DFT results

r2SCAN ΔSCF on r2SCAN+rVV10 geometries gives an F atom (in F5W; bonded to W; one of 5 alike) of the adsorbed product of the step Si-H* + WF6 → Si-WF5* + HF on Si$_{0.5}$Ge$_{0.5}$(100)-(2×1) slab whose dimer atoms each carry one H (at a coverage of 0.82/nm²) (remark: not checked against measurements; one random arrangement of the alloy; the product may have lower forms) an initial-state part of the F 1s shift (relative to F bonded to W in gaseous WF6) of -1.24 eV.